Simulation summary

the reaction Al(CH3)2Br* → Al(CH3)2* + Br* on Al-terminated D023-ZrAl3(110) / rev-vdW-DF2 / Al-Br distance in the transition state (breaking bond) 2.99 Å / magnitude of the transition state's imaginary frequency (rigid slab) 33 cm-1 / net Bader charge on the adsorbate in the transition state -1.14 e / zero-point correction to the forward barrier 0.00 eV
hydroxylated m-HfO<sub>2</sub>(-111) (terminal OH: 2.3 nm⁻², bridging OH: 2.3 nm⁻²) with 4.6 nm⁻² F replacing OH, recoil ejection of Hf from the surface, kick along the outward normal to the Hf atom, which has 5 Hf-O and 2 Hf-F bonds to the surface and lies 1.19 Å below the highest atom, 1.31 nm² cell at 0 K, one trajectory after a recoil of 22.85 eV, the departing fragment being the kicked atoms with any ligands that hung on them, less any that have broken away / r2SCAN molecular dynamics / rise of the departing fragment (at 134.2 fs) 3.52 Å / rise of the departing fragment (at 172.46 fs) 4.02 Å / rise of the departing fragment (at 203.73 fs) 4.52 Å / rise of the departing fragment (at 240.24 fs) 5.01 Å
4H-SiC, complex of Cl at the C position and P at the Si position (Cl<sub>C</sub>–P<sub>Si</sub>), 4H polytype, charge -1, spin 1/2, on the hexagonal site of C and the quasi-cubic site of Si, about C1 symmetry, nucleus: C with 4 Si at 1.84 to 1.89 Å, 1.84 Å from the atom with the most spin / PBEsol on HSE06 geometries (remark: rough, as it's sensitive to the k-mesh) / isotropic ¹³C hyperfine coupling a 19.5 MHz / axial ¹³C hyperfine coupling b (A∥ = a + 2b) 2.58 MHz
the gas-phase protolysis TiCl4 + CH3SH → Ti(CH3S)Cl3 + HCl / ωB97M-V//ωB97X-D3(BJ) (remark: this method missed its lab check on transition metals' reaction enthalpies) / reaction enthalpy at 298 K 44.3 kJ/mol / Gibbs energy of reaction at 100 °C and 1 bar 43.9 kJ/mol / Gibbs energy of reaction at 200 °C and 1 bar 44.3 kJ/mol / Gibbs energy of reaction at 300 °C and 1 bar 44.7 kJ/mol / Gibbs energy of reaction at 400 °C and 1 bar 45.1 kJ/mol
InGaZnO<sub>4</sub> (amorphous, 6.9 surface OH per nm²), surface Ga atom (bonded to 3 O, and to N of the adsorbate; 0.9 Å below the adsorbate-free surface's top heavy atom) beside the adsorbed product of the step O-H* + O-W(NtBu)2(NMe2)* → (O)2W(NtBu)2* + HNMe2 (earlier: W(NtBu)2(NMe2)2 binds at O-H and loses NMe2 as HNMe2), surface coverage 0.86 nm⁻² / r2SCAN ΔSCF on r2SCAN+rVV10 geometries (remark: its lab check passed, but had no case like this; one small patch, and a learned potential made the glass; the surface is metastable, as it has a lower form; the product may have lower forms) / core-level Ga 2p3/2 binding-energy shift (relative to the substrate's own line) 0.46 eV / initial-state part of the Ga 2p3/2 shift (relative to the substrate's own line) 0.47 eV / final-state (screening) part of the Ga 2p3/2 shift (relative to the substrate's own line) -0.01 eV
vapor-phase conversion of Ir(CH<sub>2</sub>CHCH<sub>2</sub>)(CO)<sub>2</sub> into IrH(CH<sub>2</sub>CHCH<sub>2</sub>)(CH<sub>3</sub>)(CO)<sub>2</sub> via CH<sub>4</sub> oxidative addition / r2SCAN-D4//ωB97X-D3(BJ) (remark: the same calculation in ωB97M-V missed its lab check on activation energies) / activation enthalpy at 298 K (from separated reactants, singlet path) 125.9 kJ/mol
amorphous Ga-Zn oxide (Ga:Zn = 1:2), O atom (neighbours Ga at 1.86 Å (which has 4 O), Zn at 1.95 Å (4 O), Ga at 2.12 Å (5 O), Zn at 2.15 Å (4 O)), defect-free, quenched sample 1, 1 eV broadening, energy scale calibrated to ZnO's measured peak / r2SCAN with a full core hole (remark: such values missed their lab check; a learned potential made the glass) / onset of the O K-edge absorption (where the cross-section reaches 0.25 Mb) 532.58 eV / centroid of the O K-edge absorption (over 528 to 548 eV) 538.96 eV / peak energy of the O K-edge absorption (1st of 2 peaks) 534.7 eV / peak energy of the O K-edge absorption (2nd of 2 peaks) 541.6 eV
In-Ga-Zn oxide (amorphous, 1:2:1 metal atomic ratio), O atom (bonded to 2 Ga and 1 Zn; 2.71 Å from the defect) at interstitial H (charge -1; as H on metal; nearest metals Ga at 1.6 Å, Zn at 2.6 Å, Ga at 2.8 Å, Zn at 2.9 Å and In at 3.0 Å) / DFT-r2SCAN (remark: not checked against measurements; a learned potential made the glass; usually not the lowest form at this charge; includes a lasting rearrangement of the glass; without the cell's charged background, about 0.2 eV higher per unit of positive charge; with the core hole its sign may differ) / initial-state O 1s binding-energy shift (relative to its element's mean in the defect-free film) -0.28 eV / initial-state O 1s binding-energy shift (relative to the same atom without the defect) -0.15 eV
β-Ga<sub>2</sub>O<sub>3</sub> (space group C2/m, No. 12), complex of Mg at the Ga position and a Ga interstitial (Mg<sub>Ga</sub>–Ga<sub>i</sub>), charge +1, spin 1/2, on the Ga site with 6 O at a mean 2.00 Å, about C1 symmetry, nucleus: O with 3 Ga at 1.82 to 1.84 Å, 1.82 Å from the atom with the most spin / DFT-HSE06 (remark: this charge is never the stable one) / principal ¹⁷O hyperfine value (smallest in size) -80.3 MHz / principal ¹⁷O hyperfine value (middle in size) -80.4 MHz / principal ¹⁷O hyperfine value (largest in size) -104 MHz / core-polarization part of the isotropic ¹⁷O hyperfine coupling 4.82 MHz
gas-phase dissociative electron attachment e⁻ + CrCp(CO)2(NO) → CrCp(CO)2⁻ + NO / r2SCAN-D4//ωB97X-D3(BJ) (remark: not checked against measurements; the double hybrid and the other functionals disagree; a ground state's spin is unsure) / thermochemical threshold energy at 0 K 1.97 eV
Si, complex of a substitutional Au atom and a Mn interstitial (Au<sub>Si</sub>–Mn<sub>i</sub>), net magnetization 3 μB (q = +1), 4 μB (q = 0) / DD-r2SCAN + one-dimensional multiphonon theory with HSE06 coupling (remark: may be a broken-symmetry spin state; from an extrapolated curve; other routes probably dominate; such values missed their lab check badly, and real capture can be far faster) / direct multiphonon capture cross-section at 300 K (hole capture at charge 0) 7.5e-19 cm²
sapphire (Al<sub>2</sub>O<sub>3</sub>), Nb at the Al position (Nb<sub>Al</sub>), net magnetization 0 μB (q = +2), 1 μB (q = +1) / DD-r2SCAN / mass-weighted displacement ΔQ between the charge states (+2/+1) 1.17 amu^½ Å / largest displacement of an atom between the charge states (+2/+1) 0.11 Å
HfSiO<sub>4</sub> (space group I4<sub>1</sub>/amd, No. 141), Sc at the Hf position (Sc<sub>Hf</sub>), net magnetization 2 μB (q = +1), 1 μB (q = 0) / HISS (remark: the same atoms are lower as another defect; from an extrapolated curve; such values missed their lab check) / relaxation energy (charge +1, from the geometry of charge 0) 1.36 eV / Huang Rhys factor (charge +1, from the geometry of charge 0) 33
F-covered monoclinic ZrO<sub>2</sub>(-111), 18.0 F atoms/nm², ligand transfer F* + NbCl5 → Cl* + NbFCl4, which hands Cl to a top Zr atom (originally bonded to 5 F and 3 O), 1.33 nm² slab cell / r2SCAN+rVV10 (remark: the starting site has a lower form; the surface is metastable, as it has a lower form) / Cl-Zr distance at the transition state (a bond that the reaction forms) 2.80 Å / Nb-F distance at the transition state (a bond that the reaction forms) 2.04 Å / Nb-Cl distance at the transition state (a bond that the reaction breaks) 3.30 Å / F-Zr distance at the transition state (a bond that the reaction breaks) 2.15 Å / lower bound on the transition state's imaginary frequency 33 cm-1
bare MgO(100), one impact of a neutral 50 eV Ar atom, incident along the normal, on a line that passes 1.09 Å from O at the top and 1.11 Å from Mg at the top, slab at 0 K, depths below the host's highest atom, negative above it / r2SCAN molecular dynamics (remark: one trajectory, not a mean) / depth of the projectile (at 23.1 fs) -0.65 Å / depth of the projectile (at 32.2 fs) 0.00 Å / depth of the projectile (at 125.9 fs) 0.71 Å / depth of the projectile (at 169.5 fs) -1.11 Å / depth of the projectile (at 202.3 fs) -3.06 Å / depth of the projectile (at 234.2 fs) -5.00 Å
N-for-O substitution near the interface of a-SiO<sub>2</sub> capping a-InGaZnO<sub>4</sub> (model 2), at a depth of 1.5 Å in amorphous InGaZnO<sub>4</sub> from interface 1 / DFT-r2SCAN (remark: one site in one model; the glass itself may hold the carrier; the defect moves or rebonds away from this site; includes a wider rearrangement of the stack; a lower state of another sort isn't counted; an unsure charge correction; the same calculation in HSE06 missed its lab check) / transition level above valence band of amorphous InGaZnO4 (+5/+4) 0.71 eV